Computed values

Ca2Cu4AlGe3 (P-4m2), neutral Al-on-Cu antisite (site 3 of 3), 30-atom cell
functional: HSE
remark: doubtful
density of states within about 0.4 eV of the Fermi level: 0.280 states/eV per atom

InN, In-site Na (NaIn), 1 in every 24 substituted
functional: GGA-PBEsol
remark: doubtful: the moment doesn't fit the electron count, so bands are partly filled on this k-mesh
net spin moment of the cell: 1.51 μB
largest spin moment on one atom: 0.244 μB

YAsO (Imm2), (100) face, 3.9 Å thin film
functional: r²SCAN
mean distance to the nearest neighbour: 2.308 Å
distance between the film's outermost nuclei: 4.154 Å
shortest distance between two atoms: 2.162 Å

Co3Cu2 (R-3m)
functional: PBEsol+DMFT
largest lasting moment of a d shell in the paramagnet: 0.944 μB
largest instantaneous moment of a d shell: 1.633 μB
mass enhancement of the quasiparticles: 2.507

ordered GeS0.25Se0.75, two-dimensional structure
functional: WC
ionization energy: 4.34 eV

NbV4Mn5 (P4/mmm), (110) surface, 8.1 Å film
functional: GGA-PBEsol
remark: doubtful
work function: 4.75 eV

La3AuGa3Ge2 (P-62m)
functional: HSE
density of states within about 0.2 eV of the Fermi level: 0.403 states/eV per atom

BaMgBiF (P4/nmm), (100) face, 11.6 Å thin film
functional: GGA-PBEsol
surface energy: 0.62 J/m2